1. amorphous gallium zinc oxide with an atomic Ga:Zn ratio of 1:5, Zn atom (bonded to 4 O; 3.42 Å from the defect) at an O vacancy (charge +2; the missing O was bonded to 4 Zn; nearest metals Zn at 2.1 Å, Zn at 2.6 Å, Zn at 2.7 Å, Zn at 2.8 Å and Zn at 3.4 Å): LAK on r2SCAN geometries (remark: such values missed their lab check; a learned potential made the glass; the sign means little, as η is near 1) ⁶⁷Zn quadrupole coupling C_Q (eQV_zz/h) 19.6 MHz
2. C1 Ta1 [#225], vacancy-mediated iron diffusion, on Ta's site, paired with a vacancy of Ta: r2SCAN meta-GGA net Bader charge of the Fe atom in the transition state 0.83 e, local magnetic moment on Fe in the transition state 2.60 μ_B, defect relaxation volume in the saddle-point configuration 3.7 Å^3, nearest iron-carbon distance at the transition state 1.97 Å